DFT results

Q: What does BEEF-vdW give for Pt₃W in P4/mmm?
A: The theoretical band gap is 0.00 eV.

Q: What does hybrid DFT (HSE06) give for AlCoGaY in Cmc2₁?
A: The theoretical band gap is 0.00 eV.

Task: estimate the DFT (r2SCAN) result for Ba₂F₆Mg in I4/mmm (+2.25% shear, axes [001] and [100]).
Answer: theoretical band gap 7.61 eV

Task: estimate the TASK result for HLi₂PS₄ in P1 (under uniaxial strain of -2% in the [100] direction).
Answer: theoretical band gap 3.59 eV

Task: estimate the vdW-DF-C09 result for CdTe₂Zn in Pmm2.
Answer: theoretical band gap 0.81 eV

Q: What does SCAN give for ruthenium tetroxide in C2/c?
A: The theoretical band gap is 2.55 eV.

Q: What does HSE06+D3 give for F₃NS in Pnma (at 4 gigapascals)?
A: The theoretical band gap is 6.42 eV.

Q: What does DFT (r2SCAN) give for Zn4Bi2O in I4/mmm?
A: The theoretical band gap is 0.00 eV.

Q: What does hybrid DFT (HSE06) give for Co₆InSb in P4/mmm?
A: The theoretical band gap is 0.00 eV.

Q: What does HSE12s give for C₅H₄N₂S₂ in P2₁/m?
A: The theoretical band gap is 1.55 eV.

Q: What does rMS-RPBEl give for calcium carbide-II?
A: The theoretical band gap is 2.30 eV.

Q: What does DFT-LDA give for Ru₃Si₂Zn in P4/mmm (at 9 gigapascals)?
A: The theoretical band gap is 0.00 eV.